{"compound": "ordered Hf₀.₇₅Ti₀.₂₅O₂", "space_group": "Immm", "system": "on the lattice of Hf3SiO8", "method": "HSE06", "calculated smallest direct gap [eV]": 4.522}
{"compound": "stannite-type Cu₂CdSiTe₄", "system": "+3% biaxial strain in the (110) plane, other dimensions held", "method": "HISS+SOC", "calculated smallest direct gap [eV]": 1.246, "energy relative to the unstrained cell [meV/atom]": 18.04, "mean in-plane stress, positive in tension [GPa]": 3.205}
{"compound": "Ga₇P₂As₂Sb₃", "space_group": "R3m", "method": "PBE0", "calculated smallest direct gap [eV]": 0.763}
{"compound": "BeCd2ZnTe4", "space_group": "R3m", "method": "HSE06", "calculated smallest direct gap [eV]": 1.898}